Computed values

Formula  Symmetry  System  Theory  Remark  Result
BaSb2  P21/m  121Sb Mössbauer spectrum  r2SCAN+rVV10  -  average isomer shift relative to InSb -1.03 mm/s
LaYAuZn  P4mm  -  r2SCAN  -  Fermi-level DOS including spin-orbit effects 0.60 per eV per atom
Ta2Mo3  R-3m  -  r2SCAN  -  ρ × λ (worst axis) 12.9 ×10⁻¹⁶ Ω m²
Sc5Zn2Sb  I4/mcm  -  r2SCAN  -  real part of the dielectric function at 633 nm -4.0; imaginary dielectric function ε_2(633 nm) 11
Y2In5Sn  Pbam  -  r2SCAN  -  number of 5s electrons per tin atom in filled states 1.4; occupied Sn 5s band center relative to the Fermi level -7.29 eV; number of 5p electrons per tin atom in filled states 2.5; occupied Sn 5p band center relative to the Fermi level -3.01 eV
TiNb2Ir3  Cmmm  -  r2SCAN  -  ρ × λ (worst axis) 15.5 ×10⁻¹⁶ Ω m²
monoclinic samarium oxymolybdate  -  -  r2SCAN  -  bulk modulus B_0 119 GPa
Ba2TmReO6  Fm-3m  -  HSE06  4f levels left out  calculated lowest direct bandgap 1.32 eV